Computed values

Compound, System, Theory, Aluminum-27 nuclear quadrupole coupling eQV_zz/h [MHz], Electric field gradient asymmetry parameter, Integrated spin magnetization in the atom's Voronoi volume [electrons], net s-electron spin within the atom's projector augmented-wave sphere [electrons], Np↑ − Np↓ in the atom's PAW sphere [electrons], d-orbital spin population in the atom's PAW sphere [electrons]
alpha-Al₂O₃, "C–N defect pair (C(O)–N(O)), charge 0, spin 1/2, about C1 symmetry, nucleus: Al with 5 O at 1.87 to 2.00 Å and 1 C at 2.04 Å, 2.04 Å from the atom with the most spin", HSE06, -6.82, 0.57, 0.028, 0.005, 0.009, 0.006
AlN, "O–vacancy defect pair (O(N)–V(Al)), charge 0, spin 1, about Cs symmetry, nucleus: Al with 4 N at 1.82 to 1.92 Å, 3.14 Å from the atom with the most spin, mean of 2 alike", HSE06, -6.62, 0.46, -0.003, -0.001, -0.002, 0.001